DFT results

Compound  Symmetry  Theory  Volume per atom [Å^3/atom]
KVN2  C2/c  r2SCAN+rVV10  18.5